At the r2SCAN+rVV10 level, LaAgInGa (space group F-43m) shows a calculated electronic gap between occupied and empty levels of 0.000 eV. According to PBEsol, Ru4Al7Sb (space group #2) (two dopants in close proximity) has a calculated electronic gap between occupied and empty levels of 0.000 eV.